Calculations on BaBeSnO4 in Cm with DFT (r2SCAN) yield a formation energy of -2.4 eV atom⁻¹.

Calculations on Sc2SbAsSe6 in Pm with N12 (remark: doubtful: it includes the strain energy of another functional's geometry) yield a formation energy of -0.8 eV atom⁻¹.